[DD-r²SCANH with spin-orbit coupling] As3PSi2Zn2 in C2, No. 5: calculated E_gap = 1.81 eV
[DFT-r2SCAN] Fe2Li3Mn4O12 in P-1, No. 2: volume per atom = 10.0 Å³ per atom
[DFT-r2SCAN] Ho3P2Se in P-3m1, (10-12) surface (remark: on (10−12), N next to Ho, H to Ho and P): kinetic barrier to dissociation of surface-bound NH3 with the r2SCAN meta-GGA = 1.28 eV, kinetic barrier to dissociative adsorption of NH3 gas with the r2SCAN meta-GGA = 0.22 eV, r2SCAN energy of NH3 fragments coadsorbed on neighboring sites = 0.05 eV, ETS for NH3 dissociation in r2SCAN = 0.223 eV
[a hydrogen-like model (on r²SCAN+rVV10's band mass)] Al3InSb4 in P-43m, No. 215, zinc-for-indium substitution (ZnIn) (remark: a hydrogen-like estimate): acceptor charge transition level referenced to the VBM = 0.05 eV, trap depth of the deepest defect level, relative to the nearest band edge = 0.05 eV
[DFT-r2SCAN] RuTcZr2 in Fm-3m, No. 225: mass density = 9.10 g/cm3, signed distance to the hull of all other phases (positive above) = -11 meV atom⁻¹, cohesive energy = 6.58 eV/atom, DOS at the Fermi level = 0.41 per eV per atom
[r²SCAN+U] Fe2MgO24P6SrTi2 in R3, No. 146: maximum magnetic moment on an individual atom = 4.04 μB, μ0M = 0.00 T, E(lowest non-FM order) − E(FM) = -18 meV per magnetic atom
[DFT-r2SCAN] Mg3S16SrZn12 in I-43m, No. 217: volume per atom = 21.0 Å³ per atom
[DD-r²SCANH with spin-orbit coupling] Cl4Pd4Te3 in P-1, No. 2: difference between the lowest direct and fundamental band gaps (E_dir − Eg) in DD-r2SCANH = 0.22 eV
[derived from HSE06 and from a hydrogen-like model (on r²SCAN+rVV10's band mass)] Be4CdTe5 in I-4m2, No. 119, lithium-for-beryllium substitution (LiBe): depth of the dopant acceptor level from the nearest band edge = 0.09 eV
[HSE06+D3] KNdCdTe3 in Cmcm: formation energy from the elements = -1.24 eV/atom
[DFT-r2SCAN] Hf5N2(510) in C2/c, No. 15 (remark: on (510), O next to Hf, H to Hf and N): kinetic barrier to dissociation of surface-bound H2O with the r2SCAN meta-GGA = 0.09 eV
[band alignment in G0W0 (on r²SCAN's bands)] BBeLiO3(001) in P-1, No. 2: G0W0 ionization potential = 8.97 eV, G0W0 electron affinity = -0.93 eV
[r²SCAN+U] ScGa3O6 in R3: K0 = 216 GPa
[HSEsol] Ag4MgZn7In4Te16 in I-4: formation energy from the elements = -0.50 eV/atom
[DFT-r2SCAN] Ca5Zn3 in I4/mcm, (112) surface: work function = 2.74 eV
[DFT-r2SCAN] CsMn2P2 in I4/mmm: magnetic moment = 0.00 μB/atom